{"compound": "amorphous-phase InGaZnO4", "system": "O atom (bonded to 1 In, 1 Ga and 1 Zn at 1.79 to 2.14 Å), quenched structure 5, no defects", "method": "LAK on r2SCAN geometries", "remark": "such values missed their lab check; a learned potential made the glass", "¹⁷O NMR quadrupolar coupling parameter C_Q [MHz]": 5.06}